DFT results

bilayer of PtSSe (S-Pt-Se from the bottom) on PtSSe (Se-Pt-S from the bottom) in AcB BaC stacking, stacking notation starts at the bottom, capitals mark anions | optB86b-vdW (remark: not checked against measurements; sensitive to the choice of valence shells) | energy relative to AcB CbA stacking: 85.99 meV per unit cell | interlayer spacing between the facing atomic planes: 3.569 Å
bilayer of ZrSSe (S-Zr-Se from the bottom) on ZrSSe (Se-Zr-S from the bottom) in AcB BaC stacking, stacking notation starts at the bottom, capitals mark anions | rev-vdW-DF2 (remark: not checked against measurements; sensitive to the choice of valence shells) | energy relative to AcB CbA stacking: 46.73 meV per unit cell | interlayer spacing between the facing atomic planes: 3.446 Å